Compound, Symmetry, Case, Method, Remark, Distance H···O (to the nearest acceptor that the O-H faces) [Å], Distance O···O (to the nearest acceptor that the O-H faces) [Å], Angle O-H···O (to the nearest acceptor that the O-H faces) [degrees]
quartz (SiO2), No. 154, "vacancy-H pair (V_Si–H_i), charge +1, C1 symmetry, atom: the defect's H, with 1 O as neighbours", r²SCAN, further local modes may be missing; may depend on the cell's size and k-points, 2.12, 2.78, 124